monoclinic ZrO2 (P21/c), Cl on O's site next to Ga on Zr's site / r2SCAN (remark: the host may rearrange around Cl_O–Ga_Zr(+4)) / (0/+4) charge transition level above the VBM: -0.01 eV
Cu3GaAl2Se6 (C2), F on Se's site, site 4c at 0.25 0.38 0.0, in the growth that favours it most / r²SCAN with HSE06 band edges (remark: further charges may be stable) / formation energy for EF in the middle of the band gap: 2.31 eV
Al1 Cu1 S1 Te1 (Cc, #9), copper vacancy defect / r²SCAN with HSE06 band edges / (-1/0) charge transition level above the VBM: 0.07 eV / (-1/0) charge transition level below the CBM: 2.41 eV
W (wolfram), F(i) migration / r2SCAN / Em (3D): 0.36 eV
As3 Be2 Ge2 P1 (C2, #5), carbon-for-phosphorus substitution, at the allowed chemical potentials that minimize its formation energy / r²SCAN with HSE06 band edges / formation energy for EF in the middle of the band gap: 1.72 eV
Mg6CdZnO8 (P4/mmm), In on Cd's site, in the growth that favours it most / r²SCAN with HSE06 band edges (remark: further charges may be stable) / ΔEf(q = +1) with the Fermi energy at the VBM: -1.75 eV / ΔEf(q = 0) with the Fermi energy at the VBM: 1.19 eV
HfO2 (Pca21), Sc on Hf's site next to Si on Hf's site / r2SCAN / pairing energy (> 0 is attractive) for Sc(Hf)[-1] + Si(Hf)[+1] -> (Sc(Hf)-Si(Hf))[0]: 0.34 eV / pairing energy (> 0 is attractive) for Sc(Hf)[-1] + Si(Hf)[0] -> (Sc(Hf)-Si(Hf))[-1]: 0.16 eV / pairing energy (> 0 is attractive) for Sc(Hf)[-1] + Si(Hf)[-1] -> (Sc(Hf)-Si(Hf))[-2]: 0.10 eV / pairing energy (> 0 is attractive) for Sc(Hf)[-1] + Si(Hf)[-2] -> (Sc(Hf)-Si(Hf))[-3]: -0.09 eV
wurtzite aluminium antimonide, silicon-for-aluminum substitution, at the allowed chemical potentials that minimize its formation energy / r²SCAN+rVV10 with HSE06 band edges / formation energy for EF in the middle of the band gap: 1.00 eV
GaSb (gallium(III) antimonide), defect pair of an antimony vacancy defect and interstitial hydrogen / HSE06 (remark: v_Sb–H_i(-1) can rearrange into a lower defect; v_Sb–H_i can rearrange into a lower defect; v_Sb can rearrange into a lower defect; the host may rearrange around H_i(-1)) / pairing energy (> 0 is attractive) for Vac(Sb)[0] + H(i)[-1] -> (Vac(Sb)-H(i))[-1]: 1.77 eV
N1 Ta3 Zn1(001) surface (Cmcm, #63), outermost layer TaZn, subsurface Ta / r2SCAN / work function Φ: 4.49 eV
S3 Sn2 Te1 (C2/m, #12), sulfur antisite on the tin site, on the 4i (0.25, 0, 0.5) site / r²SCAN+rVV10 with HSE06 band edges (remark: further charges may be stable) / (0/+2) charge transition level above the VBM: 0.20 eV / (0/+2) charge transition level below the CBM: 0.85 eV
Ga1 Lu5 S9 (P-1, #2), magnesium-for-lutetium substitution, on the 2i (0.25, 0.49, 0.01) site / r²SCAN with HSE06 band edges (remark: further charges may be stable) / ZPL (e⁻ capture at q = 0): 2.44 eV / relaxation energy for electron capture in charge state 0: 0.56 eV / mean phonon energy ħω for electron capture at q = 0: 27 meV / S (Huang–Rhys, lower bound) for e⁻ capture at q = 0: 21.2 / classical electron capture barrier ΔEb (initial charge 0): 1.55 eV / PL peak position for radiative electron capture by the 0 charge state: 1.87 eV